DFT results

| Formula | Symmetry | Case | Theory | Remark | Result |
|---|---|---|---|---|---|
| reaction of WBr₅ with SiH₂Cl₂ to form W(SiHCl₂)Br₄ and HBr in the gas phase | - | - | ωB97M-V//ωB97X-D3(BJ) | not checked against measurements; strong spin-orbit coupling is left out | doublet TS enthalpy relative to isolated reactants (T = 298 K) 108.3 kJ/mol |
| zinc blende GaAs | - | Mg-for-Ga substitution paired with an As monovacancy, charge +1, spin 1/2, about C3v symmetry, nucleus: As with 4 Ga at 2.44 to 2.47 Å, 6.01 Å from the atom with the most spin, mean of 3 alike | DD-PBE0 on HSE06 geometries | this charge is never the stable one; not fully relaxed; the isotropic part lacks core polarization | A_iso(⁷⁵As) 7.77 MHz; ⁷⁵As anisotropic HFCC (A∥ − A_iso)/2 3.14 MHz |
| Y at the coincidence interface of Mo(110) with Al-terminated α-Al2O3(0001) | - | one solute atom per 0.77 nm², matched at 11:4 surface cells, rotated by 7.1°, Al2O3 strained by 2.4% and -3.9% | RPBE | the same calculation in r2SCAN missed its lab check; an idealized interface, with no sites tried inside the Al2O3; the cell's two interfaces act on each other across the thin layer | Rice-Wang embrittlement energy per solute atom, signed negative for embrittlers and positive for cohesion enhancers, solute ending up on the Mo fracture surface 0.22 eV |
| α-SnO | P4/nmm | Y-for-Sn substitution paired with an Y-for-Sn substitution, charge +2 | r2SCAN | such values missed their lab check | O 1s core-electron binding energy shift ΔCEBE referenced to defect-free bulk (initial-state model, mean of 3 atoms at a distance of 4.2 Å from the defect centre) 0.12 eV; initial-state O 1s core-level shift ΔEB with respect to the perfect crystal for the atom at 4.3 Å from the defect centre 0.45 eV; initial-state O 1s core-level shift ΔEB with respect to the perfect crystal for the atom at 4.9 Å from the defect centre 0.13 eV; initial-state O 1s core-level shift ΔEB with respect to the perfect crystal for the atom at 5.6 Å from the defect centre 0.42 eV; initial-state O 1s core-level shift ΔEB with respect to the perfect crystal for the atom at 6.5 Å from the defect centre 0.45 eV |
| N-doped m-Hf₀.₅Zr₀.₅O₂ (P21/c), 3.12% of anion sites substituted, with 1.56% compensating O vacancies | - | clamped to the polar phase's (111) plane at -2% biaxial strain, in its own lowest orientation, one quasi-random Hf16Zr16O61N2 cell | r2SCAN+rVV10 | the monoclinic phase is strongly distorted | mean Bader charge on Hf atoms 2.71 e; mean Bader charge on Zr atoms 2.67 e; mean Bader charge on O atoms -1.35 e; mean Bader charge on N atoms -1.75 e |
| F-terminated bixbyite In₂O₃(111) (3.4 F nm⁻²) | - | ligand transfer F* + SiCl3(CH3) → Cl* + SiFCl2(CH3), which hands Cl to a top In atom (originally bonded to 3 O and 3 F), 1.78 nm² cell | HSE06-D3(BJ)//r2SCAN+rVV10 | not checked against measurements; the reagent may bind far more strongly at the surface's O | adsorption energy of the unreacted molecule (negative = exothermic) -0.59 eV |
| amorphous ZnSnO₃ network | - | reaction Zn-O + NH3 → Zn-NH2 + H-O of one molecule with one Zn-O bond, at one 2.09 Å bond picked as typical, with the attacked Zn bonded to 4 O, and the leaving O to 2 Sn and 1 Zn at angles of 95° and 140° to the bond | rev-vdW-DF2 on r2SCAN+rVV10 geometries | barely checked against measurements; a learned potential made the glass; other bonds change too; probably about 0.2 eV too low, to judge by coupled cluster on molecules; the search is unsure in glasses with a metal | transition-state energy relative to the gas-phase molecule and pristine glass 1.90 eV; ETS − E(lowest state of the molecule beside the bond) 0.44 eV |
| ZrF₄ in amorphous form | - | reaction Zr* + 4 F* + CO(g) → Zr vacancy + ZrF4(CO)(g) at a top Zr atom (originally bonded to 6 F), 1.39 nm² cell | rev-vdW-DF2//r2SCAN+rVV10 | not checked against measurements; one site of one small amorphous model | total reaction energy per atom removed 2.12 eV |